Within r2SCAN+SOC, p-type transport in SrCaO2 (space group R-3m) is found to have a peak thermoelectric power factor per relaxation time at room temperature of 25 ×10¹⁰ W/(m K² s), a peak thermoelectric power factor per relaxation time at 600 K of 76 ×10¹⁰ W/(m K² s) and a peak thermoelectric power factor per relaxation time at 900 K of 110 ×10¹⁰ W/(m K² s).

Within r2SCAN+rVV10, AgCuIn2Te4 (space group I-42m) (remark: may be too low, without LO-TO splitting) is found to have a max. phonon frequency of 190 1/cm.

Within r2SCAN+U, CuNi3O4 (space group Cmmm) is found to have a closest Cu–O contact distance of 2.00 Å and a closest Ni–O contact distance of 2.00 Å.

MgZnSe2 (space group I-42d) was studied in r2SCAN+rVV10 and r2SCAN, where its maximum longitudinal piezoelectric coefficient e33* equals 0.18 C/m², its piezoelectric coefficient d33 maximized over crystal orientation equals 2.9 pC/N, its highest shear-mode piezoelectric charge coefficient equals 5.8 pC/N, its magnitude of dh equals 0.0 pC/N, its effective g33 along the optimum direction equals 41.8 mV m/N and its maximum thickness-mode electromechanical coupling coefficient k_t² equals 0.5 %.

Within r2SCAN and r2SCAN+rVV10, W2MoTe4Se2 (space group P3m1) is found to have a highest infrared-active longitudinal optical mode frequency of 296 1/cm.

Within GGA-PBEsol, Y2Fe17C3 (space group R-3m) is found to have a resistivity ρa at room temperature of 100 uOhm cm and a c-axis resistivity at room temperature of 84 uOhm cm.

Within r²SCAN, CaYP7O20 (space group C2/c) is found to have a mean onsite force constant of the calcium atoms of 146 N/m, a mean onsite force constant of the yttrium atoms of 255 N/m, a mean onsite force constant of the phosphorus atoms of 1049 N/m and a mean onsite force constant of the oxygen atoms of 403 N/m.

Within r²SCAN, marcasite-type FeP2 (space group Pnnm) is found to have a highest infrared-active longitudinal optical mode frequency of 498 1/cm.

Within r²SCAN, GaSnAsO6 (space group P-31c) is found to have a square root of the per-axis mean-square displacement (MSD) of Ga at 0 K of 0.035 Å, a square root of the per-axis mean-square displacement (MSD) of Sn at 0 K of 0.029 Å, a square root of the per-axis mean-square displacement (MSD) of As at 0 K of 0.030 Å and a square root of the per-axis mean-square displacement (MSD) of O at 0 K of 0.050 Å.

Within HSE06+SOC, p-type transport in CdSbP (space group C2) is found to have a thermoelectric power (TEP) at 600 K with doping of 1e+18 per cubic centimetre of 548 μV/K, a thermoelectric power (TEP) at 600 K with doping of 1e+19 per cubic centimetre of 353 μV/K, a thermoelectric power (TEP) at 600 K with doping of 1e+20 per cubic centimetre of 175 μV/K and a thermoelectric power (TEP) at 600 K with doping of 1e+21 per cubic centimetre of 60 μV/K.

Within r2SCAN+rVV10, Ag3NbTe2Se2 (space group Cmm2) (at 300 K) is found to have a phononic part of the thermal conductivity of 2.0 W/(m K), a lattice thermal conductivity κl in the absence of isotopic disorder of 2.0 W/(m K), a phonon thermal conductivity for a grain size of 100 nm of 1.1 W/(m K), a lattice thermal diffusivity αL of 1.5 mm²/s, a CV/V of 1.32 MJ/(m³ K) and an anharmonic linewidth/frequency (heat-capacity-weighted, %) of 2.7.

monoclinic CuMnO2 (temp. 300 K) was studied in r2SCAN+U, where its median phonon MFP for thermal transport equals 80 nm, its median heat-carrier speed equals 3.8 km s⁻¹ and its median lifetime of heat-carrying phonons equals 22 ps.

AgIn3Se5 (space group P1) was studied in r²SCAN (remark: signs depend on the cell's orientation), where its SHG coefficient d12 equals 47.3 pm/V, its SHG coefficient d14 equals -40.4 pm/V, its SHG coefficient d13 equals -32.5 pm/V, its SHG coefficient d32 equals -10.2 pm/V, its SHG coefficient d31 equals -9.85 pm/V and its SHG coefficient d33 equals 9.17 pm/V.

CuSeF (space group P2/m) was studied in r²SCAN (remark: has imaginary modes), where its softest phonon mode frequency (negative if unstable) equals -201 1/cm and its max. phonon frequency equals 393 1/cm.

Within r2SCAN+SOC, p-type transport in CaSc2TiO6 (space group R3) is found to have a thermoelectric power (TEP) at 600 K with doping of 1e+18 per cubic centimetre of 823 μV/K, a thermoelectric power (TEP) at 600 K with doping of 1e+19 per cubic centimetre of 625 μV/K, a thermoelectric power (TEP) at 600 K with doping of 1e+20 per cubic centimetre of 427 μV/K and a thermoelectric power (TEP) at 600 K with doping of 1e+21 per cubic centimetre of 232 μV/K.

Within r²SCAN, Ba3Ge6O12N2 (space group P-3) (at 300 K) is found to have a median phonon MFP for thermal transport of 12 nm, a median heat-carrier speed of 2.2 km s⁻¹ and a median lifetime of heat-carrying phonons of 5.7 ps.